DFT results

| crystal | symmetry | method | result |
|---|---|---|---|
| D024 TiPt3 | No. 194 | DFT-r2SCAN | L* value 82; color coordinate a* 1; CIE b* -5; metric chroma C*_ab 5 |
| Cs4V2O3S4 | No. 62 | r2SCAN+rVV10 | calculated bandgap 2.03 eV |
| CsSbO3 | No. 148 | r2SCAN + SOC | magnitude of the valence-band spin splitting 0.00 meV; valence-band spin-splitting constant 0.00 eV Å; magnitude of the conduction-band spin splitting 0.00 meV; spin-splitting parameter α of the conduction band 0.00 eV Å |
| Ba3Sc2PuO9 | No. 164 | r2SCAN+U | site-resolved magnetic moment (Pu) 2.10 μ_B |
| Pa2PuO7 | No. 166 | DFT-r2SCAN | calculated bandgap 1.14 eV |
| In5Np2Cl12 | C2/m | r2SCAN+U | indium 5s occupation number per atom 1.7; In 5s-band center vs. VBM (occupied states) -3.47 eV; indium 5p occupation number per atom 0.9; neptunium 6d occupation number per atom 1.6; neptunium 5f occupation number per atom 4.2; Np 5f-band center vs. VBM (occupied states) -1.31 eV |
| Zr2MoPd | No. 123 | DFT-r2SCAN | abs(C_Q) for Mo 4.39 MHz; highest zero-field quadrupole resonance frequency of the Mo nuclei 1.32 MHz; principal EFG component V_zz at the Pd site 7.62 ×10²¹ V/m²; Pd quadrupolar asymmetry parameter η_Q 0.00; abs(C_Q) for Pd 122 MHz; highest zero-field quadrupole resonance frequency of the Pd nuclei 36.5 MHz |
| SrPtGe2Si | I4mm | DFT-r2SCAN | average volume of strontium atoms by Bader partitioning 17.8 Å3; average volume of platinum atoms by Bader partitioning 25.4 Å3; average volume of germanium atoms by Bader partitioning 18.8 Å3; average volume of silicon atoms by Bader partitioning 18.3 Å3 |
| Ba5(BO3)3Cl | No. 20 | DFT-r2SCAN | electron mass parallel to the c-axis 0.62 m_e; conduction-band effective mass along b 0.71 m_e; electron effective mass along a 0.81 m_e |
| Sc3MgC4 | No. 71 | DFT-r2SCAN | stiffness matrix element C44 110 GPa; stiffness matrix element C55 102 GPa; stiffness matrix element C66 117 GPa |
| Mn3Pd12Zn | No. 123 | DFT-r2SCAN | magnetic moment 0.00 Bohr magnetons per atom |
| K3Ca2PtO6 | No. 12 | DFT-HSE06 | largest absolute integrated magnetization in any Pt atomic sphere 0.42 μ_B; largest absolute integrated magnetization in any O atomic sphere 0.11 μ_B |